Computed values

When I substituting for S in PtS [P42/m] (1 in 16) is calculated with rMS-RPBEl (remark: doubtful: it includes the strain energy of another functional's geometry), the substitution energy E_sub is 2.32 eV. When a Mn-for-Te substitution in beta-O₃Te (6.25% Mn) is calculated with r2SCAN, the total spin magnetic moment of the cell is 1 μ_B and the largest local magnetic moment (spin contribution) is 1.977 μ_B. We ran PBEsol on CdK₄MgSn₂ [#187] and found that its average volume per atom is 35.4 Å3/atom. When Zn substituting for Ga in Cu2Ga2Se3Te [C2] (1 in 8) is calculated with r2SCAN, the a-axis lattice constant is 12.68 Å, the b is 5.687 Å, the c is 5.706 Å, the avg. dopant–NN distance (4 neighbors) is 2.491 Å and the volumetric strain based on volume per atom is -0.262 %.